{"formula": "SiH3SiH2SiH2 coadsorbed with a pre-existing acetylacetonate adlayer (1.9 acac per nm²) on a Ni/Si-terminated NiSi(111) slab", "case": "1.54 nm² cell, acac: acetylacetonate", "xc": "rev-vdW-DF2", "shortest bond from adsorbate Si to surface Si [Å]": 2.30, "shortest bond from adsorbate Si to surface Ni [Å]": 2.57, "shortest bond from adsorbate H to surface Ni [Å]": 1.68, "longest Si-H bond length within the adsorbate [Å]": 1.61, "Si-Si bond length within the adsorbate [Å]": 2.35}